Pb₄MgSe₅ (space group R3̄m) was studied in TPSS (remark: doubtful: it includes the strain energy of another functional's geometry), where its formation energy equals -0.73 eV per atom.
ZnHg₄SeTe₄ (space group R3m) (+1% uniaxial strain along [0001], other dimensions held) was studied in DFT (PBEsol), where its energy relative to the unstrained cell equals 0.732 meV/atom and its uniaxial stress, positive in tension equals 0.756 GPa.
SnCo₇ (space group Fm3̄m) was studied in MACE-MPA-0 (machine-learned potential), where its volume equals 12.0 Å³ per atom.
Within optPBE-vdW, Ge₃As₂Sb (space group C2/m) is found to have a formation energy of 0.00 eV per atom.
GaAlPd₅Cd (space group I4mm) was studied in DFT (r2SCAN), where its volume equals 15.1 Å³ per atom.
SnNiCu₄ (space group C2) was studied in DFT-LDA, where its calculated band gap equals 0.00 eV.
Within DFT (PBEsol), BaIrPb (space group P4/nmm) is found to have a calculated band gap of 0.00 eV.
W₂Nb (space group Fd3̄m) was studied in SCAN, where its volume equals 17.1 Å³ per atom.
CaPb2Te3 (space group Immm) (on the lattice of CaSn2Te3) was studied in DFT (r2SCAN), where its bulk modulus equals 51 GPa.
Zr₆CN₅ (space group C2/m) (+1% uniaxial strain along [010]) was studied in DFT (r2SCAN), where its density of states within about 0.4 eV of the Fermi level equals 0.277 states/eV per atom, its energy relative to the unstrained cell equals 1.461 meV/atom and its uniaxial stress, positive in tension equals 3.881 GPa.
Al₅Ga₂Sb₇ (space group R3m) (+2% biaxial strain in the (0001) plane) was studied in SevenNet-l3i5 (machine-learned potential), where its energy relative to the unstrained cell equals 5.445 meV/atom and its mean in-plane stress, positive in tension equals 1.441 GPa.
Within DFT (PBEsol), W2VO6 (space group P42/mnm) is found to have a density of states within about 0.4 eV of the Fermi level of 0.443 states/eV per atom, a spin polarisation near the Fermi level of 29.58 % and a largest spin moment on one atom of 1.116 μB.